compound	symmetry	system	functional	result
monoclinic GaInPAs(010) surface	Cm	d_slab = 4.1 Å	DFT-PBE	average nearest-neighbor distance ⟨dNN⟩ 2.400 Å; slab thickness between the outermost nuclei 3.315 Å; shortest interatomic distance 2.316 Å
hexagonal MoPBr	P63mc	two-dimensional structure, 3L	PBE+D3(BJ)	average nearest-neighbor distance ⟨dNN⟩ 2.492 Å; out-of-plane distance between the outermost atoms 15.73 Å; average interlayer distance d 6.157 Å
tetragonal Al2CuIr(110) surface	P4/mmm	d_slab = 6.3 Å	DFT-PBEsol	average nearest-neighbor distance ⟨dNN⟩ 2.544 Å; slab thickness between the outermost nuclei 4.456 Å; shortest interatomic distance 2.507 Å
MnFe2Ni9	P-3m1	(0001) surface, 6.1 Å film	DFT-PBEsol	average nearest-neighbor distance ⟨dNN⟩ 2.443 Å; slab thickness between the outermost nuclei 3.975 Å; shortest interatomic distance 2.442 Å
Ga2NAs	R3m	(11-20) surface, 5.4 Å film	DFT-PBEsol	average nearest-neighbor distance ⟨dNN⟩ 2.040 Å; slab thickness between the outermost nuclei 4.525 Å; shortest interatomic distance 1.871 Å
rhombohedral silver bismuth sulfide(11-20) surface	R-3m	d_slab = 6.2 Å	DFT-PBEsol	average nearest-neighbor distance ⟨dNN⟩ 2.433 Å; slab thickness between the outermost nuclei 3.878 Å; shortest interatomic distance 2.326 Å
orthorhombic TiHfC(100) surface	Cmmm	d_slab = 7.1 Å	DFT-PBE	average nearest-neighbor distance ⟨dNN⟩ 2.155 Å; slab thickness between the outermost nuclei 6.137 Å; shortest interatomic distance 2.047 Å
hexagonal iron palladium(11-20) surface	P-6m2	d_slab = 8.2 Å	DFT-PBE	average nearest-neighbor distance ⟨dNN⟩ 2.537 Å; slab thickness between the outermost nuclei 6.947 Å; shortest interatomic distance 2.461 Å